First-principles data

Calculations on ordered In0.75Ga0.25Sb (P-4m2) with PBEsol (remark: without LO-TO splitting) yield a highest zone-center phonon frequency of 201 cm⁻¹.

Calculations on Sr4OSe3 (P4/mmm) with DSH yield a calculated smallest direct gap of 3.464 eV.

Calculations on TiRh (P2/m) with r2SCAN (remark: without LO-TO splitting) yield a highest zone-center phonon frequency of 280 cm⁻¹.

With GFN1-xTB (tight binding), we obtain for 3R-tungsten disulfide (+2.4% biaxial strain in the (0001) plane) (remark: doubtful: it relaxed to a cell whose proportions differ from the given one's by over 8%) a calculated smallest direct gap of 1.812 eV. When unstrained WS2 (3R, R3m) is measured, the smallest direct gap is 2.06 eV (77 K, A exciton transition energy, exciton binding not added).

Calculations on AlRhW (P3112) with HSE06 (remark: without LO-TO splitting) yield a highest zone-center phonon frequency of 360 cm⁻¹.

With r2SCAN, we obtain for AuNiRhTa (I-4m2) a lowest optical phonon at the zone centre (negative if imaginary) of 95.39 cm⁻¹.

Calculations on FeGe4Pd2RuSr2 (C222) with HSE06 (remark: doubtful: the cell isn't fully relaxed) yield a density of states within about 0.4 eV of the Fermi level of 0.308 states/eV per atom, a spin polarisation near the Fermi level of 9.91 %, a largest spin moment on one atom of 3.319 μB and an energy of mixing from SrPdRuGe2 and SrPdFeGe2 in the I-4m2 structure of 9.108 meV/atom.

Calculations on BaCu2MgSi2 (P-3m1) with PBEsol (remark: doubtful: two programs disagree under PBEsol) yield a resistivity times mean free path, ρλ (along c) of 17.14 10⁻¹⁶ Ω m².

With LDA, we obtain for Ba2SeH2 (P-3m1) a hole mass (harmonic mean over directions) of 0.554 m_e, a shear modulus (Hill average) of 19.49 GPa, a Young's modulus (Hill average) of 49.73 GPa, an elastic constant C11 of 60.66 GPa and an elastic constant C12 of 21.63 GPa.

Calculations on ScPt2Cu (I4/mmm) with RPA@r²SCAN yield a formation energy of -0.89 eV per atom.

With r²SCAN+rVV10, we obtain for HfS6Zr2 (P-31m) (remark: doubtful: it includes the strain energy of another functional's geometry) an energy of mixing from HfS2 and ZrS2 in the P-3m1 structure of 0.668 meV/atom.

With mBEEF, we obtain for AgHfIrSc (F-43m) (on the lattice of ScHfIrRh) a density of states within about 0.2 eV of the Fermi level of 0.654 states/eV per atom and a mean Fermi velocity of 4.281 10⁵ m/s.

With PBEsol, we obtain for Bi2Ru3Ti2 (R3m) a volume of 17.5 Å³ per atom.

With v2-sregTM, we obtain for silver (Fm-3m) (+0.8% uniaxial strain along [111]) a calculated band gap of 0.00 eV. Experiment gives unstrained Ag (Fm-3m) a band gap of 0 eV (a metal, no gap).

Calculations on RhRu2Ta (I-4m2) with PBEsol+DMFT yield a largest lasting moment of a d shell in the paramagnet of 0.138 μB, a largest instantaneous moment of a d shell of 1.547 μB and a mass enhancement of the quasiparticles of 1.159.

With SevenNet-l3i5 (machine-learned potential), we obtain for BaBrIO4 (Aea2) a volume of 23.2 Å³ per atom.